Calculated properties

## InBF4 (Pnma)
HSE06, on r2SCAN's cells results
pressure coefficient of the HSE06 band gap: -103.7 meV per GPa
derivative of the HSE06 energy gap with respect to the logarithm of the volume: 1.89 eV

## Cs2PtI2Cl4 (I4/mmm)
HSE06, on r2SCAN+rVV10's cells results
pressure coefficient of the HSE06 band gap: -210.4 meV per GPa
derivative of the HSE06 energy gap with respect to the logarithm of the volume: 4.42 eV

## chalcopyrite In$_{0.5}$Al$_{0.5}$As
HSE06, on r2SCAN+rVV10's cells results
pressure coefficient of the HSE06 band gap: 103.9 meV per GPa

## RuY$_6$I$_{10}$ (P-1)
HSE06, on r2SCAN+rVV10's cells results
pressure coefficient of the HSE06 band gap: -64.5 meV per GPa
derivative of the HSE06 energy gap with respect to the logarithm of the volume: 1.33 eV